We ran GGA-PBE on V4InC3 (space group P63/mmc) (+3% biaxial strain in the (0001) plane) and found that its lattice constant a is 3.050 Å, its cell parameter along the c axis is 22.97 Å, its theoretical density is 6.365 g/cm³, its mean nearest-neighbour distance is 2.173 Å, its shortest V–neighbor distance in the first coordination shell is 2.018 Å and its maximum first-shell bond length around vanadium is 2.139 Å. We ran GGA-PBEsol on PbSn$_{4}$Se$_{5}$ (space group I4/mmm) (+0.8% (001) biaxial strain) and found that its lattice constant a is 4.260 Å, its cell parameter along the c axis is 29.86 Å, its theoretical density is 6.599 g/cm³, its mean nearest-neighbour distance is 2.965 Å, its shortest Sn–neighbor distance in the first coordination shell is 2.946 Å and its maximum first-shell bond length around tin is 3.013 Å. We ran GGA-PBEsol on Ga$_{5}$Al$_{3}$N$_{8}$ (space group P3m1) and found that its lattice constant a is 3.155 Å, its cell parameter along the c axis is 20.46 Å, its theoretical density is 5.098 g/cm³, its mean nearest-neighbour distance is 1.917 Å, its shortest Al–neighbor distance in the first coordination shell is 1.897 Å and its maximum first-shell bond length around aluminum is 1.913 Å. We ran GGA-PBEsol on ZrSiC$_{2}$ (space group R3m) (+3.6% (0001) biaxial strain) and found that its lattice constant a is 3.402 Å, its cell parameter along the c axis is 16.53 Å, its theoretical density is 4.309 g/cm³, its mean nearest-neighbour distance is 1.989 Å, its shortest C–neighbor distance in the first coordination shell is 1.888 Å and its maximum first-shell bond length around carbon is 2.137 Å. We ran GGA-PBE on Sr3V7B2 (space group P63/mmc) and found that its lattice constant a is 5.609 Å and its cell parameter along the c axis is 16.31 Å. We ran GGA-PBEsol on LiTaO$_{3}$ (space group Cmcm) (-2% (100) biaxial strain) and found that its lattice constant a is 6.702 Å, its length of lattice vector b is 7.376 Å, its cell parameter along the c axis is 5.523 Å, its theoretical density is 5.739 g/cm³, its mean nearest-neighbour distance is 1.883 Å and its shortest Li–neighbor distance in the first coordination shell is 1.890 Å. In the lab, unstrained LiTaO3 (trigonal, R3c) shows a density of 7.454 g/cm³ (298 K, X-ray density). We ran GGA-PBEsol on Ag$_{2}$Li$_{2}$Ta$_{3}$NbO$_{12}$ (space group R3) and found that its lattice constant a is 5.340 Å, its cell parameter along the c axis is 27.73 Å, its theoretical density is 7.694 g/cm³, its mean nearest-neighbour distance is 1.988 Å, its shortest Li–neighbor distance in the first coordination shell is 2.168 Å and its maximum first-shell bond length around lithium is 2.263 Å. We ran rev-vdW-DF2 on PbZnS$_{2}$ (space group P$\bar{6}$m2) and found that its lattice constant a is 3.886 Å, its cell parameter along the c axis is 17.33 Å, its theoretical density is 4.935 g/cm³ and its mean nearest-neighbour distance is 2.466 Å.